{"compound": "fluorine-on-oxygen substitutional defect in InGaZnO4 (amorphous)", "system": "charge +1, as a fluoride ion, with F bonded to Ga at 2.02 Å, Zn at 2.07 Å, In at 2.24 Å", "method": "r²SCAN", "remark": "a learned potential made the glass", "harmonic wavenumber of the highest localised defect vibration (host immobilised) [cm^-1]": 392, "net Bader charge of that fluorine atom [e]": -0.79}